- In1 N1 Zr2 (P6_3/mmc, #194), Na replacing Zr (Na_Zr), 1/16 substitution: DFT-HSE06 substitution energy 2.26 eV
- In1 Ru1 Zr1 (001) surface (Cmcm, #63), t_film = 11.0 Å: WC E_vac − E_F 3.65 eV